An O atom (neighbours Zn at 1.92 Å (which has 4 O), Ga at 1.99 Å (5 O), In at 2.05 Å (4 O), Zn at 2.14 Å (5 O); 1.76 Å from the defect) at an O vacancy (charge +2; the missing O was bonded to 2 In and 2 Zn; nearest metals Zn at 1.6 Å, Zn at 1.9 Å, In at 2.5 Å, In at 2.6 Å and Ga at 3.0 Å) in a-InGaZnO4 cooled at a rate of 270 × 10¹² K/s was studied in LAK with a full core hole on r2SCAN geometries (remark: such values missed their lab check; a learned potential made the glass; includes a lasting rearrangement of the glass), where its O K-edge XAS onset shift vs. the same atom in the defect-free structure equals -0.48 eV and its E_centroid(with defect) − E_centroid(without defect) for the same atom's O K-edge absorption equals 0.24 eV.